Calculated properties

Formula; Space group; Case; Theory; Remark; Result; experimental value
lithium iridate; P-1; -; r²SCAN shifted to the HSE06 gap; -; "long-wavelength index of refraction 2.61; electronic contribution to the dielectric constant 6.98; real refractive index (589 nm) 3.52; birefringence in the long-wavelength limit 0.963; birefringence (λ = 589 nm) 3.035; threshold energy for direct absorption of 1 per micrometer 1.63 eV"; -
AlAuCu2; Pmmn; -; r²SCAN; -; "EFG tensor eigenvalue Vzz for Au -12.6 ×10²¹ V/m²; EFG asymmetry parameter η at the Au site 0.25"; -
Ag2AsBaS4; I222; -; r²SCAN+rVV10; -; formation energy from the elements -0.69 eV/atom; -
LaYZn2As2O2; P4mm; F on O's site, in the growth that favours it most; r²SCAN with HSE06 band edges; further charges may be stable; formation energy with the Fermi level at midgap 0.36 eV; -
C4H8Cl2CoO2; C2/c; absolute temperature 300 K; r²SCAN+rVV10; -; phonon frequency at 90% of cumulative κ_lat (grain size 100 nm) 183 cm^-1; -
vanadium digermanide; P6_222; -; r²SCAN; -; "Curie point Tc 32 K; mean-field ordering temperature 44 K; paramagnetic Curie–Weiss temperature 44 K; spin wave stiffness D 683 meV Å²; exchange stiffness constant Aex 2.6 pJ/m"; -
FeO6SbSr2; Fm-3m; -; r²SCAN + spin-orbit coupling; -; "mL(Fe) with spins along the c direction 0.014 Bohr magnetons; iron orbital moment m_orb for S ∥ a 0.015 Bohr magnetons"; -
CuOSY; P4/nmm; -; r²SCAN + spin-orbit coupling; -; intrinsic Seebeck coefficient at 900 K -688 μV/K; -
Bi4In2S9; P-3c1; -; r²SCAN + spin-orbit coupling; The undoped crystal's own electrons and holes change the coefficient by 10 μV/K or more up to 10¹⁸ per cm³ at 600 K and up to 10¹⁹ at 900 K, and the second set's often at heavier doping and lower temperature too. Those values hang on the gap, and on giving electrons and holes the same relaxation time. r2SCAN usually makes a gap too narrow. HSE06 gives these bands a gap of 0.86 eV; "intrinsic c-axis thermopower at room temperature 585 μV/K; intrinsic c-axis thermopower at 600 K 365 μV/K; intrinsic c-axis thermopower at 900 K 295 μV/K"; -
CdSb-type zinc monoantimonide; -; -; revTPSS; -; formation energy from the elements 0.04 eV/atom; formation enthalpy = -3.6 kcal/mol (298 K)
Hf7O16Zr; P1; hafnium-site aluminum (AlHf), 1a site (0.53, 0.03, 0.56), most favorable growth conditions for the defect; r²SCAN with HSE06 band edges; -; formation energy with the Fermi level at midgap 0.76 eV; -
B4La5N9; Pbcm; -; r²SCAN + spin-orbit coupling; -; intrinsic b-axis conductivity normalised by the relaxation time τ at 900 K 0.00052 ×10¹⁸ per Ω m s; -
RbSe6Th2; Immm; -; r²SCAN+rVV10; -; T_vis of a 10 nm film 71 %; -
Cr2Al; I4/mmm; -; r²SCAN + spin-orbit coupling; -; "magnetocrystalline anisotropy energy per unit volume 0.11 MJ/m³; MAE 0.013 meV per magnetic atom"; -
monopotassium phosphoramidate; P2_1/c; absolute temperature 300 K; r²SCAN; -; "four-phonon percentage of the total scattering rate of heat-carrying phonons 10; coherence contribution to lattice thermal conductivity in percent 21"; -
Co2PtZr5; I4/mcm; -; r²SCAN; -; "EFG tensor eigenvalue Vzz for Pt -0.90 ×10²¹ V/m²; EFG asymmetry parameter η at the Pt site 0.00"; -
LiN3Pu2; Immm; -; r²SCAN; -; μ_0M_s 1.09 T; -
molybdenum trioxide; Pna2_1; molybdenum-site niobium (NbMo); r²SCAN with HSE06 band edges; -; "charge-state transition level (2+/3+) referenced to the VBM 0.95 eV; charge-state transition level (2+/3+) under the CBM 2.13 eV"; -
CrCs2H5; P4/mmm; -; r²SCAN + spin-orbit coupling; -; mL(Cr) with spins along the c direction -0.018 Bohr magnetons; -
Se4Ti2V; Cm; -; r²SCAN; -; energy above hull (E_hull) 34 meV atom⁻¹; -
shimazakiite-4O (calcium pyroborate); -; n-type carriers; r²SCAN + spin-orbit coupling; -; "Seebeck coefficient (1e+18 cm⁻³ doping, 900 K) -560 μV/K; Seebeck coefficient (1e+19 cm⁻³ doping, 900 K) -363 μV/K; Seebeck coefficient (1e+20 cm⁻³ doping, 900 K) -176 μV/K"; -
Ga2MnV; P4/mmm; -; r²SCAN + spin-orbit coupling; -; "magnetocrystalline anisotropy energy per unit volume -0.17 MJ/m³; MAE -0.059 meV per magnetic atom"; -
FeIO6Rb; P312; -; r²SCAN; -; energy above hull (E_hull) 16 meV atom⁻¹; -
Hf3O12Y4; P-1; hafnium-site niobium (NbHf), on the 2i (0.49, 0.99, 0.75) site; r²SCAN with HSE06 band edges; -; "charge-state transition level (0/+) referenced to the VBM 4.21 eV; charge-state transition level (0/+) under the CBM 1.91 eV; charge-state transition level (-/0) referenced to the VBM 5.00 eV; charge-state transition level (-/0) under the CBM 1.12 eV; charge-state transition level (2-/-) referenced to the VBM 5.34 eV; charge-state transition level (2-/-) under the CBM 0.77 eV"; -
Be2Ir; Cmcm; 193Ir Mössbauer resonance; r²SCAN; -; "Ir Mössbauer ΔEQ 2.52 mm/s; EFG tensor eigenvalue Vzz for Ir 14.4 ×10²¹ V/m²; EFG asymmetry parameter η at the Ir site 0.93"; -
Al3PtSc6; P2_1/m; -; r²SCAN; -; "EFG tensor eigenvalue Vzz for Pt 7.73 ×10²¹ V/m²; EFG asymmetry parameter η at the Pt site 0.22"; -
Bi12O20Sn; I23; tin-site aluminum (AlSn), growth conditions most conducive to defect formation; r²SCAN with HSE06 band edges; further charges may be stable; defect formation energy at the valence band maximum (q = +1) 0.39 eV; -
LiAlP2S6; C2/c; -; r²SCAN+rVV10; -; "RMS atomic displacement (Li, a axis, 298 K) 0.142 Å; rms displacement u_rms of Li along [010] at T = 298 K 0.134 Å; r.m.s. amplitude of thermal vibration of Li along the c-axis at T = 298 K 0.214 Å; RMS atomic displacement (Al, a axis, 298 K) 0.094 Å; rms displacement u_rms of Al along [010] at T = 298 K 0.090 Å; r.m.s. amplitude of thermal vibration of Al along the c-axis at T = 298 K 0.126 Å"; -
amorphous Ge8Se65Te27; -; -; r²SCAN with HSE06's shift; -; computed Tauc bandgap Eg 1.200 eV; -
Ga3VO7; R3m; -; r²SCAN; -; "r.m.s. amplitude of thermal vibration of Ga along the c-axis at T = 298 K 0.067 Å; root mean square atomic displacement (Ga, ⊥ c, 298 K) 0.069 Å; r.m.s. amplitude of thermal vibration of V along the c-axis at T = 298 K 0.055 Å; root mean square atomic displacement (V, ⊥ c, 298 K) 0.078 Å; r.m.s. amplitude of thermal vibration of O along the c-axis at T = 298 K 0.100 Å; root mean square atomic displacement (O, ⊥ c, 298 K) 0.106 Å"; -
Co2InSc6; Immm; -; r²SCAN; -; "Curie point Tc 61 K; magnon bandwidth 288 meV"; -
Al2CaF2O8Sr5; Fmm2; strontium vacancy (VSr), 8d: 0.17, 0, 0.34; DD-RSH-CAM; -; "charge-state transition level (2-/-) referenced to the VBM 2.25 eV; charge-state transition level (2-/-) under the CBM 5.55 eV"; -